DFT results

Q: What does PET-MAD-S 1.6 (machine-learned potential) give for a neutral calcium monovacancy in Ca2YAu3 intermetallic in Cmmm, orthorhombic (vs. pure elements, 24 atoms/cell)?
A: The formation enthalpy is 1.44 eV.

Task: estimate the PET-MAD-S 1.6 (machine-learned potential) result for NbVMo3 intermetallic in Cmcm, orthorhombic.
Answer: lowest zone-centre optic mode frequency (negative when imaginary) 100.8 cm^-1

Q: What does DFT (PBEsol) give for the (0 1 0) facet of MgPd6Ag5 intermetallic in Cmmm, orthorhombic (6.0 Å thick layer)?
A: The work function Φ is 4.90 eV.

Task: estimate the r2SCAN+D3(BJ) result for MgGa2Te4 in R-3m.
Answer: V/N 30.7 A^3/atom

Task: estimate the DFT (PBEsol) result for the (001) surface of V4AlSe8 in F-43m (5.0 Å film).
Answer: E_vac − E_CBM 4.97 eV

Q: What does hybrid DFT (HSE06) give for a neutral niobium monovacancy in Nb2V3Al intermetallic in R-3m, rhombohedral (vs. pure elements, 24 atoms/cell) (remark: doubtful: it includes the strain energy of another functional's geometry)?
A: The formation enthalpy is 4.31 eV.

Task: estimate the MEAM (force field) result for Co4Fe3Ni in P-6m2.
Answer: bulk modulus 208 GPa

Task: estimate the optB88-vdW result for a neutral tellurium monovacancy in Mo2SSe2Te in Pmn21, orthorhombic (vs. pure elements, 24 atoms/cell) (remark: doubtful: it includes the strain energy of another functional's geometry).
Answer: formation enthalpy 1.88 eV

Q: What does SCAN+rVV10 give for LuIn8As9 (lutetium indium arsenide) in R3m, rhombohedral (well-separated dopants) (remark: doubtful: it includes the strain energy of another functional's geometry)?
A: The defect–defect interaction energy (negative if attractive) is -0.037 eV.

Q: What does SevenNet-0 (machine-learned potential) give for a neutral oxygen monovacancy (next to 1 Cd, 1 Mg and 2 Sn) in MgCdSn4O6 (magnesium cadmium tin oxide) in Cm, monoclinic (vs. pure elements, 36 atoms/cell) (remark: doubtful: it includes the strain energy of another functional's geometry)?
A: The formation enthalpy is 3.35 eV.

Task: estimate the hybrid DFT (HSE06) result for BaCo2S3 (barium cobalt sulfide) in Cmcm, orthorhombic.
Answer: maximum site-projected spin moment 2.431 μ_B

Q: What does DFT (PBEsol) give for V8AlGe2 (vanadium aluminum germanide) in C2/m, monoclinic?
A: The bulk modulus is 186 GPa.